Simulation summary

crystal	space group	case	theory	remark	result
magnesium yttrium gallium oxide MgYGaO₄	I4mm, tetragonal	-	PBEsol	-	volume per atom 11.3 Å^3/atom
TiPtS2Se2	P3m1	-	rev-vdW-DF2	-	density 6.373 g/cm³; nearest-neighbor distance averaged over all atoms 2.464 angstrom; length of lattice vector a 3.571 angstrom; c 10.97 angstrom; average of the 6 shortest interatomic distances from the Ti site 2.516 angstrom
Br1 Cd1 Hg1 P1	Pmm2, orthorhombic	+1.5% strain applied along the [010] axis	MACE-MPA-0 (machine-learned potential)	-	strain energy 1.414 meV per atom; axial stress under uniaxial loading (tensile positive) 0.988 GPa
tin germanide Sn₃Ge₅	P4̄3m, cubic	-	PBEsol	-	volume per atom 27.1 Å^3/atom
CdZnW2O8	P2	-3% biaxial strain in the (010) plane	PET-OMat-S (machine-learned potential)	-	volume per atom 12.2 Å^3/atom
RhCo₃ intermetallic	Cmmm, orthorhombic	(010)-plane biaxial strain: +1.6%, cell clamped out of plane	PBE	-	electronic density of states near the Fermi level (within about 0.2 eV) 1.353 states/eV per atom; spin polarization P close to the Fermi level -61.19 %; highest spin magnetic moment among all atomic sites 1.869 Bohr magnetons; average in-plane stress (tensile positive) 6.792 GPa
GaInAsSb	R3m	+4.5% uniaxial strain along [0001]	LDA	-	volume per atom 28.4 Å^3/atom
β-Sn₃N₄	-	-	PET-MAD-S 1.6 (machine-learned potential)	without LO-TO splitting	highest-frequency Γ mode without LO–TO splitting 755 cm^-1
zirconium tantalum carbide ZrTa₂C₃	P3̄m1, trigonal	+1.6% strain applied along the [0001] axis	r2SCAN+SOC	-	electronic density of states near the Fermi level (within about 0.2 eV) 0.281 states/eV per atom; strain energy 4.227 meV per atom; axial stress under uniaxial loading (tensile positive) 7.381 GPa
Ge1 N2 Zn1	P3m1, trigonal	-	PBEsol	-	compression modulus 161 GPa
scandium yttrium gallium nitride Sc₂YGa₃N₆	Pm, monoclinic	-	MACE-MPA-0 (machine-learned potential)	-	lowest ω_opt(Γ) (< 0 if imaginary) -159.1 cm^-1
As1 Mn2 P1	Pmn2₁, orthorhombic	+3% isotropic strain within the (001) plane	PBEsol	-	spin polarization P close to the Fermi level -36.92 %; highest spin magnetic moment among all atomic sites 1.700 Bohr magnetons; strain energy 18.45 meV per atom; average in-plane stress (tensile positive) 7.320 GPa